Simulation summary

Ta$_{6}$Nb(32$\bar{5}$1) in R$\bar{3}$ was studied in r2SCAN meta-GGA, where its γ$_{surf}$ equals 2.75 J/m^2. Within r2SCAN+rVV10, the (110) surface of La2ZnO4 in Cmce is found to have a γ$_{surf}$ of 1.21 J/m^2. CuGeAsTe(101) in I2$_{1}$2$_{1}$2$_{1}$ was studied in r2SCAN+rVV10, where its γ$_{surf}$ equals 0.65 J/m^2. Within r2SCAN meta-GGA, quicksilver(10$\bar{1}$4) in R$\bar{3}$m is found to have a γ$_{surf}$ of 0.32 J/m^2. indium titanate(100) in Pnma was studied in r2SCAN meta-GGA, where its γ$_{surf}$ equals 1.01 J/m^2. Within r2SCAN meta-GGA, the (021) surface of BaIrO3 in C2/c is found to have a γ$_{surf}$ of 0.88 J/m^2. Within r2SCAN meta-GGA, Cs$_{16}$SF$_{15}$(110) in Fm$\bar{3}$m (remark: perhaps lowered by a distortion) is found to have a γ$_{surf}$ of 0.20 J/m^2. Hf$_{3}$Ti$_{2}$Ge$_{3}$(10$\bar{1}$0) in P6$_{3}$/mcm was studied in r2SCAN meta-GGA, where its γ$_{surf}$ equals 1.94 J/m^2. Within DFT (PBEsol), Zr$_{3}$P(100) in P4$_{2}$/n is found to have a γ$_{surf}$ of 2.08 J/m^2. Within r2SCAN meta-GGA, NaCuSe$_{2}$(10$\bar{4}$) in P2$_{1}$/c is found to have a γ$_{surf}$ of 0.29 J/m^2. Ca$_{3}$Ni$_{4}$Mn(SO$_{4}$)$_{8}$(100) in C2/m was studied in r2SCAN+U, where its γ$_{surf}$ equals 0.56 J/m^2. Ca$_{4}$Mg$_{3}$H$_{14}$(21$\bar{3}$1) in P$\bar{6}$2m was studied in r2SCAN meta-GGA, where its γ$_{surf}$ equals 0.70 J/m^2.